[HSE06 hybrid DFT] 4H-SiC, Mg–As complex (Mg_Si–As_Si), 4H polytype, charge +1, spin 1, on the hexagonal site of Si and the quasi-cubic site of Si, about Cs symmetry, nucleus: C with 3 Si at 1.85 to 1.86 Å and 1 Mg at 2.13 Å, with the most spin: ¹³C hyperfine A-tensor eigenvalue closest to zero = -2.57 MHz, ¹³C hyperfine tensor eigenvalue with the second-largest absolute value = -3.52 MHz, A(¹³C) principal value (largest in magnitude) = 68.9 MHz, part of the ¹³C hyperfine constant a_iso due to core-electron spin polarization = -28.0 MHz